crystal  system  theory  lowest Γ-point phonon frequency excluding acoustic modes (imaginary reported as negative) [1/cm]
B19 IrW  biaxial ε∥ = +0.8%, (001) plane  HSE06  59.88